| formula | method | valence offset (film less substrate) [eV] | conduction offset (film less substrate) [eV] |
|---|---|---|---|
| cubic CoAl2O4(110) on top of α-Ge3N4(10-10) | r2SCAN+rVV10 with HSE06 band edges | -0.897 | 0.368 |